Calculated properties

[SCAN] trigonal In2BAs3 [P3m1, no. 156]: DOS within ~0.2 eV of E_F = 0.058 states/eV per atom
[MS2] hexagonal ZrSeTe [P-6m2, no. 187]: DOS within ~0.2 eV of E_F = 0.352 states/eV per atom
[TPSS] hexagonal Be2Hf2AlSb [P-6m2, no. 187], (0001)-plane biaxial strain: +1.6%: DOS within ~0.2 eV of E_F = 0.198 states/eV per atom
[r²SCAN+SOC] hexagonal Pb2Zr2P3Cl3 [P-6m2, no. 187], constrained to the Pb2Ti2P3Cl3 lattice: DOS within ~0.2 eV of E_F = 0.417 states/eV per atom
[DFT-PBEsol] WReS4 [P-6m2]: DOS within ~0.2 eV of E_F = 0.620 states/eV per atom, max. atomic spin moment m_s = 0.000 μB
[WC] orthorhombic ordered W0.5Mo0.5N [Pmm2, no. 25], +0.75% uniaxial strain parallel to [100]: DOS within ~0.2 eV of E_F = 0.527 states/eV per atom, ⟨v_F⟩ = 5.351 10⁵ m/s
[DFT-r2SCAN] tetragonal Fe5Co4Pd [P4/m, no. 83]: DOS within ~0.2 eV of E_F = 0.683 states/eV per atom, spin polarisation in the vicinity of the Fermi level = -64.40 %, max. atomic spin moment m_s = 3.037 μB
[DFT-PBE] LaAg3Si2 [P6/mmm]: DOS within ~0.2 eV of E_F = 0.483 states/eV per atom, Voigt–Reuss–Hill shear modulus = 34.83 GPa, Hill-averaged Young's modulus = 92.01 GPa, single-crystal elastic constant C11 = 129.7 GPa, single-crystal elastic constant C12 = 64.77 GPa, single-crystal elastic constant C13 = 58.40 GPa